Simulation summary

PBEsol predicts that indium silicide (InSi) [#63] (remark: doubtful) has a Fermi velocity averaged over the Fermi surface of 10.43 10⁵ m/s.